formula; space group; case; functional; remark; result
gas-phase dissociation SiH2(thf) → SiH2 + THF; -; thf: tetrahydrofuran; ωB97M-V//ωB97X-D3(BJ); not checked against measurements; energy required to break the bond at T = 0 K 0.94 eV
Al adatom defect in free-standing monolayer MoTe₂ (2H phase); -; -; r2SCAN+rVV10; such values missed their lab check; "transition level ε(+1/0) measured from the VBM 0.81 eV; donor ionization energy (+1/0) 0.37 eV; ε(+1/0) vs. vacuum -4.27 eV; acceptor ionization energy (0/−1) 1.34 eV; transition level ε(0/−1) measured down from the CBM -0.17 eV; ε(0/-1) vs. vacuum -3.73 eV"
cubic diamond (C); -; Ba_C defect, charge q = 0, n_def = 1×10²⁰ cm⁻³; PBEsol (partly with r2SCAN force constants) + T-matrix and Boltzmann transport; "the same calculation in r2SCAN missed its lab check; from a small supercell, whose images affect the defect strongly"; "lattice contribution to the thermal conductivity at 200 K 519 W/(m·K); lattice contribution to the thermal conductivity at 400 K 344 W/(m·K); lattice contribution to the thermal conductivity at 600 K 315 W/(m·K)"
Li adatom on a free-standing 1T-SnS₂ monolayer with a nearest-neighbour S divacancy across the layer, one vacancy in the top and one in the bottom face; -; -; r2SCAN+rVV10; this method missed its lab check; "Eb at the lowest-energy site, relative to the free atom (positive = bound) 2.83 eV; transition-state energy for penetration relative to the free atom -1.52 eV; formation energy at the most stable site, referenced to bulk Li -1.21 eV; energy of the penetration transition state referenced to bulk Li 0.10 eV; energy at the most stable site relative to an adatom on the pristine sheet -0.07 eV; energy relative to an adatom on the pristine sheet at the transition state for passing through 1.24 eV"
gas-phase dissociative ionization e⁻ + SiHMe2Cl → SiHMeCl⁺ + CH3 + 2 e⁻; -; -; CCSD(T)//ωB97X-D3(BJ); not checked against measurements; thermochemical onset at 0 K 11.17 eV
WSi2; I4/mmm; free-standing 0.45 nm thick (110) film, 2 atomic layers, 300 K, current along [1-10]; RPBE on rescaled r2SCAN geometries; not checked against measurements; "G_ball/W 4.89 G₀/nm; area-normalized ballistic conductance 0.826 ×10¹⁵ S/m²; bulk-normalized ballistic conductance per area 6.22; bulk-normalized conductivity (CRTA, same τ as bulk) 2.74"
gaseous AlH(NMe3); -; name: hydrido(trimethylamine)aluminium; ωB97X-D3(BJ); -; "centre-to-ligand Al–H distance 1.672 Å; d(Al–N) 2.188 Å; angle subtended at Al by H and N 85 °"
oxygen-doped wurtzite Al₀.₇₅Sc₀.₂₅N (6.25% of the anion sites) with 2.08% compensating cation vacancies; -; (0001) layer biaxially strained by 0%, one Al₃₅Sc₁₂N₄₅O₃ quasirandom cell, no configurational averaging; r2SCAN+rVV10; -; "average Born effective charge of O perpendicular to the c axis -2.04 e; mean Z*zz of O (z ∥ c) -2.84 e"
CH₃OH* → CH₃O* + H* on the Si-terminated (10-11) surface of hexagonal MoSi₂; -; -; harmonic transition-state theory on rev-vdW-DF2; this method missed its lab check on barriers; "log10 of the rate constant of the forward reaction in s⁻¹ at 200 °C 10.6; log10 of the rate constant of the forward reaction in s⁻¹ at 300 °C 11.0; log10 of the rate constant of the forward reaction in s⁻¹ at 400 °C 11.3; 300 °C reverse rate constant per site at unit coverages, log10(k/s⁻¹) 0.2; log10 γ at 300 °C, γ = reaction probability per gas-surface collision -0.6"
HfZrO4; Pc; Cu on Hf's site, net spin 3 μB at charge +2 and 4 μB at charge +1, in a metastable form at charge +1; HISS; "the same atoms are lower as another defect; one charge is never the lowest (negative U); this method missed its lab check"; "transition level ε(+2/+1) measured from the VBM 1.18 eV; transition level ε(+2/+1) measured down from the CBM 5.32 eV"
tetragonal perovskite O₃PbTi; -; Na_Pb defect; HSE06; -; "shortest Na–O bond length, q = -1 2.42 Å; magnitude of the Na displacement from its lattice site for defect charge -1 0.14 Å"
amorphous InGaZnO4 of low density (4.75 g/cm³); -; O atom (bonded to 3 In at 2.06 to 2.10 Å), defect-free, quenched sample 1; r²SCAN; "such values missed their lab check; a learned potential made the glass"; "NQCC C_Q for ¹⁷O 3.86 MHz; ηQ 0.88"
amorphous In-Ga-Zn-O (In:Ga:Zn = 5:1:6); -; "In atom (neighbours O at 2.03, 2.07, 2.09 and 2.10 Å; nearest metal Zn at 3.23 Å; 2.64 Å from the defect) at interstitial H (charge +1; as a hydroxyl; nearest metals Zn at 2.5 Å, Zn at 2.6 Å, In at 2.6 Å, In at 2.6 Å and In at 2.8 Å)"; HSE06 ΔSCF on r2SCAN geometries; "not checked against measurements; a learned potential made the glass; without the cell's charged background, about 0.2 eV higher per unit of positive charge"; In 3d binding energy relative to the average for indium in the defect-free film 0.91 eV
Si(100)-p(2×2) (clean, buckled dimers); -; "O atom (bonded to C, and to Si of the surface; O-C 1.31 Å, O-surface Si 1.83 Å) of intact adsorbed W(CO)6, θ = 0.85 nm⁻²"; r2SCAN ΔSCF on r2SCAN+rVV10 geometries; "its lab check passed, but had no case like this; at best metastable, as a reacted form is lower; less sure, as electrons probably drifted into a level that the hole pulls down"; O 1s core ionization energy (relative to the vacuum level of the surface with no adsorbate, calibrated using one experimental peak) 537.26 eV
the gas-phase dissociative electron attachment e⁻ + Nb(NtBu)(OH) → Nb(OH) + NtBu⁻; -; -; ωB97M-V//ωB97X-D3(BJ); "not checked against measurements; a ground state's spin is unsure"; thermochemical onset at 0 K 4.94 eV
CCCC* → CCC* + C* on Co/Si-terminated CoSi(100); -; -; optB88-vdW//rev-vdW-DF2; "not checked against measurements; the surface itself rearranges"; reaction energy with each species adsorbed separately 0.42 eV
the aqueous cleavage of the Si-Si bond of Si(OH)3-SiH3 (a cluster model of silicon) by NH3; -; 3 further explicit waters, etchant at 1 mol/L, associative path; LC-ωPBE-D3(BJ)/SMD//B3LYP-D4; "this method missed its lab check; the change with temperature is unreliable"; log10 of the pseudo-first-order Eyring rate constant per bond in s⁻¹ at 80 °C and 1 mol/L etchant -5.4
gas-phase reaction Si(NMe2)3(OiPr) → Si(NMe2)2(OiPr) + NMe2; -; -; ωB97M-V//PBE0-D3(BJ); not checked against measurements; "ΔH_diss(298 K) of the bond 429.1 kJ mol⁻¹; Gibbs free energy change of the reaction at 298 K and 1 bar 366 kJ mol⁻¹; Gibbs free energy change of the reaction at 500 K and 1 bar 323 kJ mol⁻¹; Gibbs free energy change of the reaction at 700 K and 1 bar 281 kJ mol⁻¹"
the gas-phase dissociative electron attachment e⁻ + Ga(GeH3)Cl2 → GaCl2 + GeH3⁻; -; -; B2GP-PLYP-D3(BJ)//ωB97X-D3(BJ); not checked against measurements; thermochemical onset at 0 K 1.37 eV
Cu (111), bare; -; "bis(ethylcyclopentadienyl)ruthenium adsorbed on a full inhibitor layer of 2,2,6,6-tetramethyl-3,5-heptanedione (enol) (bound by Hthd → C11H19O2* + ½ H2; 1.3 per nm²), 1.48 nm² surface unit cell"; rev-vdW-DF2//r2SCAN+rVV10; "not checked against measurements; the inhibitors move aside, over an unknown barrier"; molecular adsorption energy (negative if bound) -0.66 eV
gaseous GaCl(PH3)⁻; -; doublet, anion of: chloro(phosphine)gallium; ωB97X-D3(BJ); -; "d(Ga–Cl) 2.463 Å; d(Ga–P) 3.004 Å; angle subtended at Ga by Cl and P 70 °"
substrate-free HfO₂ film with a thickness of 6 cation layers, cut parallel to the (001) plane of the polar Pca21 crystal; -; polar axis [001], (1×2) surface cell of 52 Å² with 1 × (F⁻ adsorbed on the P+ surface, F substituted for O on the P− surface); HSE06 on r2SCAN+rVV10 geometries; "not checked against measurements; the k-mesh can miss a band edge"; "electron affinity (EA) based on the bulk conduction band edge, on the face with positive polarisation charge 2.93 eV; electron affinity from the bulk CBM at the negative polar surface 3.15 eV"
TiCl₃/TiSi(210) adsorption system (Si-terminated surface, crystal axes chosen so that b < c < a); -; -; optB88-vdW//rev-vdW-DF2; the same calculation in rev-vdW-DF2 missed its lab check on binding energies; "adsorption free energy in the harmonic approximation at 200 °C and 10 Pa -1.75 eV; adsorption free energy in the harmonic approximation at 300 °C and 10 Pa -1.46 eV; adsorption free energy in the harmonic approximation at 400 °C and 10 Pa -1.18 eV"
wz-AlN:Mg,Si with 16.7% Mg and 16.7% Si as percentages of all cation sites; -; (0001) thin film under +2% biaxial strain, one quasirandom Al₃₂Mg₈Si₈N₄₈ supercell, monodomain state; PBEsol; not checked against measurements; "piezoelectric tensor element e33 1.95 C/m2; piezoelectric tensor element e31 -0.50 C/m2; piezoelectric tensor element e15 -0.20 C/m2; e31,f -1.25 C/m2"
OH-terminated amorphous SiO₂ (4.1 OH nm⁻²); -; "reaction [C2H3O2]* + HfCl4 → Cl* + [C2H3O2]HfCl3 at a full inhibitor layer of acetic acid (bound by AcOH + OH* → C2H3O2* + H2O; 3.4 per nm²), 1.45 nm² supercell, gas pressure 10 Pa"; transition-state theory on r2SCAN+rVV10; "not checked against measurements; an unconfirmed saddle; one patch of a glass that a learned potential made; the slab has a lower form; with estimated vibrations"; "log10 of the prefactor of the reaction from the adsorbed state in s⁻¹ at 250 °C 13.1; log10 k_fwd (k_fwd in s⁻¹, adsorbed reactant) at 250 °C 1.1"
clean NiSi(010) slab (Miller indices referred to the Pnma cell with b shortest); -; "C atom (in C3H9Si; bonded to 3 H and Si; one of 3 alike) of reacted SiMe3Cl (split into C3H9Si (on Si) and Cl (on Si)), θ = 0.89 nm⁻²"; r2SCAN ΔSCF on r2SCAN+rVV10 geometries; "not checked against measurements; the thin slab distorts; the surface is metastable, as it has a lower form; other products may be lower"; "C 1s CLS (reference: C bonded to 3 H and Si in gaseous SiMe3Cl, adsorbate-free surface WF added) -1.82 eV; initial-state part of the C 1s shift (relative to C bonded to 3 H and Si in gaseous SiMe3Cl, after adding the adsorbate-free surface's work function) 0.18 eV; final-state (screening) part of the C 1s shift (relative to C bonded to 3 H and Si in gaseous SiMe3Cl, after adding the adsorbate-free surface's work function) -2.00 eV"
Ti(CH₃CH(CH₃)OH)(NH) on N/Ti-terminated TiN(100); -; -; rev-vdW-DF2; -; "sum of net atomic Bader charges over the adsorbate 0.13 e; adsorption-induced work function shift Δφ for a surface area of 1.07 nm² per adsorbate -0.50 eV; highest unscaled harmonic adsorbate frequency ω_max 3447 cm^-1"
monoclinic P21/c ZrO₂ doped with 6.25% Si on the cation sites; -; epitaxial constraint: polar phase (001), biaxial strain -1%, orientation of lowest energy for this phase, 1 SQS, Zr₃₀Si₂O₆₄; r2SCAN+rVV10; the monoclinic phase is strongly distorted; "volumetric mass density 5.678 g cm⁻³; effective phonon frequency of the polar modes 354 cm^-1"
Co lattice-matched in-plane to an Nb(110) substrate; -; -; RPBE; the same calculation in r2SCAN+rVV10 missed its lab check on wetting; "formation energy per atom of monolayer 1 relative to the unstrained bulk metal (negative = wetting) 0.14 eV; ΔEf (ML 2) per atom vs. unstrained bulk metal 0.44 eV; ΔEf (ML 3) per atom vs. unstrained bulk metal 0.42 eV; Δγ for the first monolayer, bulk-metal reference 0.29 J m⁻²; adsorption energy per atom of the first monolayer, free-atom reference (positive = exothermic) 4.21 eV; ΔE_bury per atom (first ML beneath one substrate layer) 0.20 eV"
gas-phase reaction HfCl4 + cyclo[OSiH2OSiH2] → Hf(OSiH2OSiH2Cl)Cl3; -; "second reactant: a molecular model of a siloxane ring of two Si; surface modeled: silica"; r2SCAN-D4//ωB97X-D3(BJ); "not checked against measurements; the new group bends back onto the metal, which a surface may not allow"; enthalpy of reaction at 298 K -131.4 kJ mol⁻¹
the first transition state in the aqueous cleavage of the Si-N bond of Si(OH)3-N(CH3)2 (a cluster model of SiCN) by HF; -; "3 further explicit waters, etchant at 1 mol/L, associative path; at this point: Si-F forms"; B3LYP-D4/C-PCM; -; "silicon–nitrogen separation along the bond to the leaving group 1.889 Å; modulus of the imaginary frequency ωi 162 cm^-1; internuclear distance of the nascent Si–F bond 2.374 Å; forming bond–leaving group bond angle 180 °"
isolated system of one neutral manganese atom and one neutral molybdenum atom; -; different orbitals for different spins, lowest state found; scalar-relativistic r2SCAN; spin-contaminated, so the true ground state's may differ; number of unpaired electrons (nα − nβ) at r = 2.2 Å 1